We ran DFT-PBEsol on Y10BC (space group C2/m) (remark: doubtful: the cell and its end members may not have kept one structure) and found that its enthalpy of mixing ΔH_mix from the R3̄m end members Y₅C and Y₅B is 6.740 meV per atom.